Computed values

Within rev-vdW-DF2, adsorbed WOI2 on Si-terminated tetragonal WSi2(112) (remark: the surface itself rearranges; some starts fell apart, so it may be short-lived) is found to have a nearest surface Si distance from adsorbate W of 2.49 Å, a shortest bond between an W atom of the adsorbate and an W atom of the surface of 3.05 Å, a nearest surface Si distance from adsorbate I of 2.59 Å, a nearest surface Si distance from adsorbate O of 1.69 Å, a nearest surface W distance from adsorbate O of 2.12 Å and a largest W-I bond length inside the adsorbate of 2.99 Å.